| Compound | Space group | Case | Functional | Result | experiment |
|---|---|---|---|---|---|
| monoclinic WNbS₄ | #6 | - | PBE+D3(BJ) | lattice constant a 5.611 Å; lattice constant b 3.231 Å; lattice constant c 6.171 Å; density 6.311 g/cm³; mean distance to the nearest neighbour 2.417 Å; β of the conventional cell 107.7 ° | - |
| trigonal B₄N₃As | #156 | - | PBEsol | lattice constant a 2.701 Å; lattice constant c 9.439 Å | - |
| trigonal Sn₂Si₄C₃Ge₃ | #156 | - | r2SCAN | lattice constant a 3.658 Å; lattice constant c 18.16 Å | - |
| orthorhombic CoFe₃B₂ | #42 | - | PBE | lattice constant a 4.211 Å; lattice constant b 7.085 Å; lattice constant c 7.147 Å | - |
| tetragonal SnSi₂ | #119 | - | PBE | lattice constant a 4.139 Å; lattice constant c 17.63 Å | - |
| rhombohedral Al₂CS | #160 | nitrogen substituting for carbon (NC), biaxially strained by -3.6% in the ordered crystal's own (0001) plane, 1 out of 7 | PBE | lattice constant a 3.332 Å; lattice constant c 18.37 Å; mean distance from the doped site to its 4 nearest neighbours 1.945 Å; change in volume per atom -0.746 % | - |
| graphite (carbon) | #194 | - | rVV10 | lattice constant a 2.470 Å; lattice constant c 6.763 Å; density 2.232 g/cm³; mean distance to the nearest neighbour 1.426 Å; mean spacing of the layers 3.382 Å | a = 2.46, c = 6.73 Å (graphite), density 3.52 g/cm³ (hexagonal diamond (lonsdaleite, 2H), theoretical density from lattice constants) |
| rhombohedral SnSb₂Te₄ | #166 | - | rev-vdW-DF2 | lattice constant a 4.372 Å; lattice constant c 41.34 Å; density 6.352 g/cm³; mean distance to the nearest neighbour 3.086 Å; mean spacing of the layers 13.78 Å | a = 4.298, c = 41.57 Å (trigonal), density 6.493 g/cm³ (trigonal, calculated from lattice parameters) |
| hexagonal Na3P | P63/mmc | - | PBEsol | lattice constant a 4.927 Å; lattice constant c 8.774 Å; density 1.800 g/cm³; mean distance to the nearest neighbour 2.869 Å; shortest distance between two atoms 2.844 Å | a = 4.99, c = 8.82 Å (DO18), density 1.74 g/cm³ |
| tetragonal CoWSi₄ | #123 | manganese substituting for cobalt (MnCo), 1-in-4 replacement | PBEsol | lattice constant a 3.497 Å; lattice constant c 6.814 Å; mean distance from the doped site to its 8 nearest neighbours 2.322 Å; change in volume per atom -0.018 % | - |
| monoclinic ordered Mg₀.₈Zn₀.₂O | #12 | - | r2SCAN | lattice constant a 9.876 Å; lattice constant b 2.980 Å; lattice constant c 7.295 Å; density 4.313 g/cm³; mean distance to the nearest neighbour 2.097 Å; β of the conventional cell 119.5 ° | - |
| Zn4S3Se | P3m1 | - | PBEsol | lattice constant a 3.835 Å; lattice constant c 12.57 Å | - |
| orthorhombic Ir₂RuWO₈ | #47 | - | PBE | lattice constant a 3.126 Å; lattice constant b 6.482 Å; lattice constant c 6.562 Å | - |
| TaWS4 | P-6m2 | Nb substituting for Ta, under +1% of biaxial strain in the (0001) plane, 1 in 4 | PBE+D3(BJ) | lattice constant a 3.260 Å; lattice constant c 11.99 Å; mean distance from the doped site to its 6 nearest neighbours 2.459 Å; change in volume per atom -0.087 % | - |
| monoclinic ordered Ga₀.₇₅Al₀.₂₅N | #6 | - | PBE | lattice constant a 5.198 Å; lattice constant b 3.198 Å; lattice constant c 5.537 Å; density 5.272 g/cm³; mean distance to the nearest neighbour 1.936 Å; β of the conventional cell 90.05 ° | - |
| trigonal ordered MoS₁.₅Se₀.₅ | #164 | tellurium substituting for selenium (TeSe), 1-in-6 replacement | r²SCAN+D3(BJ) | lattice constant a 3.209 Å; lattice constant c 25.14 Å; mean distance from the doped site to its 3 nearest neighbours 2.688 Å; change in volume per atom 1.066 % | - |
| rhombohedral Al₇Te₁₀ | #155 | silicon substituting for aluminum (SiAl) (site 3 of 3), 1-in-14 replacement | PBEsol | lattice constant a 14.41 Å; lattice constant c 17.68 Å; mean distance from the doped site to its 4 nearest neighbours 2.658 Å; change in volume per atom -0.777 % | - |
| Hf3ZrO8 | I-42m | V substituting for Hf (site 2 of 2), 1 in 6 | r2SCAN | lattice constant a 5.028 Å; lattice constant c 10.43 Å; mean distance from the doped site to its 4 nearest neighbours 1.843 Å; change in volume per atom -0.355 % | - |
| cubic Co (cobalt) | #225 | - | PBEsol | lattice constant a 3.477 Å | a = 3.545 Å (α, fcc, above 422 C) |
| A15 IrMo₃ | - | cobalt substituting for iridium (CoIr), 1-in-8 replacement | PBEsol | lattice constant a 4.930 Å; mean distance from the doped site to its 12 nearest neighbours 2.711 Å; change in volume per atom -0.756 % | - |
| monoclinic TaHfTe₄ | #10 | iodine substituting for tellurium (ITe) (next to 1 Hf and 2 Ta), 12.5% I-doped | rev-vdW-DF2 | lattice constant a 6.634 Å; lattice constant b 3.805 Å; lattice constant c 6.817 Å; mean distance from the doped site to its 3 nearest neighbours 2.965 Å; change in volume per atom 2.192 % | - |
| tetragonal NbSiAs | #129 | aluminum substituting for arsenic (AlAs), 1-in-8 replacement | r2SCAN | lattice constant a 3.493 Å; lattice constant c 7.963 Å; mean distance from the doped site to its 9 nearest neighbours 2.828 Å; change in volume per atom -0.091 % | - |
| trigonal ordered Ga₀.₅Al₀.₅N | #156 | zinc substituting for gallium (ZnGa), 1-in-9 replacement | PBE | lattice constant a 3.170 Å; lattice constant c 5.172 Å; mean distance from the doped site to its 4 nearest neighbours 2.023 Å; change in volume per atom 0.301 % | - |
| 8H-ZnS | P63mc | Sb substituting for S (site 4 of 4), 12.5% Sb | PBE | lattice constant a 3.861 Å; lattice constant c 26.06 Å; mean distance from the doped site to its 4 nearest neighbours 2.647 Å; change in volume per atom 4.163 % | - |
| 2H epsilon-gallium selenide | - | mercury substituting for gallium (HgGa) (site 2 of 2), 1-in-16 doping, with +1% equibiaxial strain parallel to (0001) | PBE+D3(BJ) | lattice constant a 3.817 Å; lattice constant c 15.61 Å; mean distance from the doped site to its 4 nearest neighbours 2.629 Å; change in volume per atom -1.139 % | - |
| wurtzite CdS | P63mc | In substituting for Cd, under -0.8% of biaxial strain in the (0001) plane, 1 in 18 | PBE | lattice constant a 4.167 Å; lattice constant c 6.937 Å; mean distance from the doped site to its 4 nearest neighbours 2.572 Å; change in volume per atom 0.775 % | - |
| chalcopyrite silver gallium telluride | - | aluminum substituting for gallium (AlGa), 1-in-8 replacement | r2SCAN | lattice constant a 6.365 Å; lattice constant c 12.11 Å; mean distance from the doped site to its 4 nearest neighbours 2.635 Å; change in volume per atom 0.039 % | - |
| cubic NiCo₂S₄ (nickel cobalt sulfide) | #227 | phosphorus substituting for sulfur (PS), 6.25% P-doped | r2SCAN | lattice constant a 9.288 Å; mean distance from the doped site to its 4 nearest neighbours 2.224 Å; change in volume per atom -0.136 % | - |
| orthorhombic CuCoSi₂ | #26 | nickel substituting for cobalt (NiCo), 1-in-8 replacement | PBEsol | lattice constant a 3.380 Å; lattice constant b 5.611 Å; lattice constant c 5.140 Å; mean distance from the doped site to its 6 nearest neighbours 2.331 Å; change in volume per atom 0.284 % | - |
| Pd2GeSi | P4mm | - | PBEsol | lattice constant a 3.397 Å; lattice constant c 5.084 Å | - |
| orthorhombic InMg | #65 | lithium substituting for magnesium (LiMg), -2% (110) biaxial strain ({100} of the parent cubic lattice), 1 out of 16 replaced | PBE | lattice constant a 4.516 Å; lattice constant b 4.704 Å; lattice constant c 4.343 Å; mean distance from the doped site to its 12 nearest neighbours 3.172 Å; change in volume per atom -0.442 % | - |
| monoclinic MoWS₂Te₂ | #8 | - | r²SCAN+D3(BJ) | lattice constant a 14.03 Å; lattice constant b 3.342 Å; lattice constant c 5.783 Å; density 7.488 g/cm³; mean distance to the nearest neighbour 2.505 Å; β of the conventional cell 101.4 ° | - |